Within PBEsol on r2SCAN+rVV10 geometries, perovskite (BaTiO$_3$)_8 containing 4 Ba-site Na and 4 Ti-site Nb (one quasi-random cell, stress-free, space group Cc, pseudocubic axes a ≤ b ≤ c) (remark: not checked against measurements) is found to have an average oxygen Born charge along a of -3.12 e, an average Born dynamical charge of O along b of -2.98 e and a ⟨Z*$_{cc}$⟩ of O of -2.98 e.
perovskite CaTiO3 with 6 Nd for Ca and 6 Al for Ti in 8 formula units (one quasi-random cell, stress-free, space group Pm, pseudocubic axes a ≤ b ≤ c) was studied in PBEsol on r2SCAN+rVV10 geometries (remark: not checked against measurements), where its average oxygen Born charge along a equals -2.51 e, its average Born dynamical charge of O along b equals -2.52 e and its ⟨Z*$_{cc}$⟩ of O equals -2.51 e.